Computed values

Within r²SCAN0, Li2CN2 (space group R-3m) is found to have a computed band gap E_g of 6.3 eV.
Cs2KRbSe2 (space group P-4m2) was studied in HISS, where its computed band gap E_g equals 2.9 eV.
CrVO4-type InVO4 (uniaxially strained by +0.8% along [100]) was studied in HSE06, where its computed band gap E_g equals 4.7 eV.
HfNbCSi (space group Pmn21) was studied in PBEsol, where its computed band gap E_g equals 0.0 eV.
Within rSCAN, LaAlO3 (space group Imma) is found to have a computed band gap E_g of 4.2 eV. In experiments on LaAlO3 (perovskite, R-3c), the band gap is 5.6 eV.
Within HSE06, Zr4CN2 (space group I-4m2) is found to have a computed band gap E_g of 0.0 eV.
Ca3PbS4 (space group P4/mmm) (at 2 GPa) was studied in HSE06, where its computed band gap E_g equals 1.7 eV.
ordered Zn0.75Hg0.25S (space group P-43m) was studied in r2SCAN, where its computed band gap E_g equals 1.7 eV.
Sn4AsIBr4 (space group Cm) was studied in GW (G0W0@HSE06), where its computed band gap E_g equals 1.2 eV.
Within r²SCAN+rVV10, AlGa3SnSb2Te (space group Cm) is found to have a computed band gap E_g of 0.6 eV.
Within HSE06, SrCuGe (space group P63/mmc) (-0.8% biaxial strain parallel to (11-20)) is found to have a computed band gap E_g of 0.0 eV.
Within r2SCAN, α-MnSe (space group Fm-3m) (remark: not the ground state; doubtful: the gap is so narrow that the bands may be crossed or inverted) is found to have a computed band gap E_g of 0.0 eV. Experiment gives it a band gap of 2.5 eV (NaCl type).